Simulation summary

* Ca2AuAl7 (P-4m2): SCAN formation energy -0.40 eV per atom
* Y2SnN2 (I4/mmm): AM05 (remark: doubtful: it includes the strain energy of another functional's geometry) formation energy -1.23 eV per atom
* B3AlAsSb3 (P3m1): HSE06 formation energy 0.30 eV per atom
* BaLa (Cmmm): PBEsol formation energy 0.22 eV per atom
* CaInAlCl4F2 (C2): WC formation energy -2.20 eV per atom
* InGa2Al2N5 (R3m): PBEsol formation energy -0.75 eV per atom
* TiP-type HfP: HSE06 (remark: doubtful: it includes the strain energy of another functional's geometry) formation energy -1.44 eV per atom
* Ti2Ru3Ni (R-3m): optB88-vdW (remark: doubtful: it includes the strain energy of another functional's geometry) formation energy -0.23 eV per atom
* ZrTiNbN3 (Imm2): PBEsol formation energy -1.66 eV per atom
* HfMo2N (Cmmm): PET-OMat-S (machine-learned potential) formation energy -0.50 eV per atom
* Ta2Nb3C2N3 (P-6m2): HSE06 formation energy -0.88 eV per atom
* ScTaP2 (R-3m): RPA@r2SCAN formation energy -1.11 eV per atom
* VSn (I4/mmm): LAK formation energy 0.06 eV per atom
* Ca3STe2 (I4/mmm): SCAN+rVV10 formation energy -2.00 eV per atom
* Sr2YFeO6 (Fm-3m): RPA@r2SCAN (remark: not the ground state) formation energy -2.68 eV per atom
* Sn2WMoTe8 (P3m1): r2SCAN+rVV10 formation energy -0.02 eV per atom